W2RbO5 (space group No. 62), (001) slab
functional: r2SCAN
specific surface energy: 0.32 J m⁻²

Mg2GeO4 (space group No. 91)
functional: HSE06
theoretical bandgap energy: 5.70 eV
measured: Mg2GeO4 (spinel, Fd-3m): optical gap = 5.1 eV (film, spectroscopic ellipsometry)

Nb3Bi2Rb2CsO12 (space group No. 166)
functional: r2SCAN
theoretical bandgap energy: 3.48 eV

NbHf15Ge16 (space group No. 8), Nb as a dilute alloying solute
functional: r2SCAN
dopant heat of solution ΔH_sol: -0.47 eV
enthalpy of solution of the dopant at saturation: 0.89 eV
ΔV per solute atom: -3.2 Å3
binding energy E_bind between a dopant atom and a vacancy: 0.23 eV

Mo3AlSi2ON8H3 (space group No. 156)
functional: r2SCAN+D4
G: 54 GPa
modulus of elasticity in tension: 139 GPa

ZnSr3Te4 (space group No. 114), (101) slab
functional: r2SCAN
specific surface energy: 0.40 J m⁻²

Cr2Hf2C3 (space group No. 12)
functional: r2SCAN
G: 145 GPa
modulus of elasticity in tension: 349 GPa

ReW3Hf2 (space group No. 166), (02-21) slab
functional: r2SCAN
specific surface energy: 3.27 J m⁻²